We ran HISS on a (101) slab of Y3Ni2Zn [#123] (12.9 Å thick film) (remark: doubtful: it includes the strain energy of another functional's geometry) and found that its specific surface energy is 1.46 J/m².

When a (11-20) slab of TiPtGa [#194] (6.5 Å thick film) is calculated with r2SCAN, the mean nearest-neighbour (NN) spacing is 2.609 Å, the slab thickness between the outermost nuclei is 4.894 Å and the smallest interatomic separation is 2.493 Å.

We ran HISS on the (110) surface of Gd3CuO6 [P-1] (11.8 Å film) (remark: doubtful: the cells may differ in a second way, such as a distortion that only some of them made, so their differences needn't come from the stated change) and found that its CBM depth below vacuum is 4.52 eV.

We ran HSE06 on a neutral Sb-site vacancy (VSb) (site 1 of 3) in Cu11Sb3 [#6] (supercell of 28 atoms, under copper-rich conditions) (remark: doubtful: it includes the strain energy of another functional's geometry) and found that its formation energy E_f is 1.29 eV.

When a (101) slab of CuAl2Se4 [#121] (14.3 Å thick film) is calculated with SOGGA, the electron work function is 5.67 eV.

We ran HSE06 on a neutral Fe-site vacancy (VFe) (site 1 of 5) in MnFe8Pt2Pd [#6] (24-atom supercell, referenced to the pure elements) (remark: not the ground state; doubtful: it includes the strain energy of another functional's geometry) and found that its formation energy E_f is 1.07 eV.

When a (010) slab of V3Se4 [#12] (8.3 Å thick film) is calculated with r2SCAN (remark: not the ground state), the highest spin moment of any atom is 2.312 μ_B.

We ran HSE06 on the (001) surface of Pt5P2 [C2/c] (3.7 Å film) and found that its calculated E_gap is 0.00 eV.